Simulation summary

When gaseous c-Si5H10⁺ (doublet, cation of: cyclopentasilane) is calculated with ωB97X-D3(BJ), the minimum Hirshfeld charge on a single SiH2 group is 0.14 e, the max. signed Hirshfeld charge on one SiH2 group is 0.29 e, the lowest integrated Hirshfeld spin density on a single SiH2 group is 0.03 and the highest Hirshfeld spin population on one SiH2 group is 0.42.